{"formula": "quartz (silicon(IV) oxide)", "sg": "P3221", "case": "substitutional niobium impurity at the silicon site (NbSi), charge 0, spin 1/2, about C2 symmetry, nucleus: O with 1 Si at 1.61 Å and 1 Nb at 1.89 Å, 1.89 Å from the atom with the most spin, mean of 2 alike", "xc": "HSE", "¹⁷O HFC principal value Aii (lowest in magnitude) [MHz]": 8.42, "¹⁷O HFC principal value Aii (second largest in magnitude) [MHz]": 10.2, "¹⁷O principal hyperfine coupling constant (largest in magnitude) [MHz]": -12.5, "core spin-polarisation contribution to A_iso(¹⁷O) [MHz]": 4.26}
{"formula": "wurtzite zinc monoxide", "sg": "P63mc", "case": "vacancy-indium pair (VZn–InZn), charge +1, spin 1, about Cs symmetry, nucleus: O with 4 Zn at 1.96 to 1.98 Å, 3.02 Å from the atom with the most spin, mean of 2 alike", "xc": "HSE", "¹⁷O HFC principal value Aii (lowest in magnitude) [MHz]": 0.84, "¹⁷O HFC principal value Aii (second largest in magnitude) [MHz]": 0.88, "¹⁷O principal hyperfine coupling constant (largest in magnitude) [MHz]": -7.42, "core spin-polarisation contribution to A_iso(¹⁷O) [MHz]": 2.28}